Calculated properties

Compound  Symmetry  System  Method  Result
ordered Ta0.25Nb0.75As0.25P0.75  Cm  (001) biaxial strain, ε_∥ = +3%, ε_⊥ = 0  PBEsol  E_strained − E_unstrained 36.86 meV atom⁻¹; mean biaxial stress (tension positive) 11.81 GPa
tetragonal LiInO2  -  under uniaxial strain of -2% in the [001] direction  PBE  E_strained − E_unstrained 0.922 meV atom⁻¹; σ_uniaxial (tensile > 0) -1.319 GPa
Ru5GeSi2  P2/m  -2% equibiaxial strain in (100)  MACE-MPA-0 (machine-learned potential)  E_strained − E_unstrained 13.14 meV atom⁻¹; mean biaxial stress (tension positive) -7.963 GPa
ordered In0.25Ga0.75Se0.25S0.75  P3m1  uniaxial strain ∥ [0001]: -3%, transverse dimensions constant  PET-OMAD-S+D3(BJ) (machine-learned potential)  E_strained − E_unstrained 4.103 meV atom⁻¹; σ_uniaxial (tensile > 0) -2.169 GPa